First-principles data

r2SCAN run on In3RhMgBa (Pmma, No. 51) finished: ⟨q_Bader⟩(Ba) = 1.19 e, ⟨q_Bader⟩(Mg) = 1.51 e, ⟨q_Bader⟩(Rh) = -1.61 e, ⟨q_Bader⟩(In) = -0.36 e